First-principles data

Within optB88-vdW//rev-vdW-DF2, the reaction of adsorbed cyclo[C(CHC)CHCHCHCH] with adsorbed O to adsorbed cyclo[C(CC)CHCHCHCH] and OH on Mo(110) (remark: the same calculation in rev-vdW-DF2 missed its lab check) is found to have a barrier height from the separately adsorbed reactants of 1.95 eV.

the reaction Ru(tmm)(CO)3* + O* → Ru(CH2C(CH)CH2)(CO)3* + OH* on Ru(0001) precovered with 5.0 O per nm² (1.59 nm² cell, tmm: trimethylenemethane) was studied in optB88-vdW//rev-vdW-DF2 (remark: the same calculation in rev-vdW-DF2 missed its lab check on clean surfaces' barriers), where its barrier height from the separately adsorbed reactants equals 1.45 eV.